DFT results

| compound | space group | case | functional | remark | result | measured |
|---|---|---|---|---|---|---|
| Cu2Sb-type manganese aluminum germanide | P4/nmm | - | GGA-PBE | - | length of lattice vector a 3.892 angstrom; unit-cell edge length c 5.921 angstrom; mass density 5.724 g/cm3; mean distance to the closest neighbouring atom 2.535 angstrom; min. internuclear distance 2.528 angstrom | a = 3.91, c = 5.943 Å (tetragonal, X-ray diffraction), density 5.65 g/cm³ (tetragonal) |
| monoclinic Ga8Au3Sc3 | C2/m | point defect V_Au^0 (10-fold site), 28-site supercell, all Δμ = 0 relative to the elemental phases | LDA | doubtful: it includes the strain energy of another functional's geometry | defect formation energy 1.0 eV | - |